ZnCd$_{3}$S$_{3}$Se (Amm2, #38) by DFT-r2SCAN → hole effective mass (harmonic mean over directions) 0.335 m_0, Voigt–Reuss–Hill shear modulus 19.39 GPa, Young's modulus (Voigt–Reuss–Hill average) 52.62 GPa, largest normal-mode wavenumber at the simulation cell's Brillouin-zone center 301.0 cm-1, Zn$_{4}$S$_{3}$Se–Cd$_{4}$S$_{3}$Se mixing energy (Amm2 endmembers as reference) 7.434 meV/atom, Poisson's ratio (Voigt–Reuss–Hill average) 0.357